Calculated properties

Compound & Symmetry & System & Theory & Vacuum work function [eV] \\
\hline
As2 Ni4 Yb1 & P4$_2$/mnm, tetragonal & (001) surface, 9.2 Å thick film & MS1 & 4.16 \\
Ru2 V5 & C2/m, monoclinic & (100) surface, 9.3 Å thick film & HISS & 3.84 \\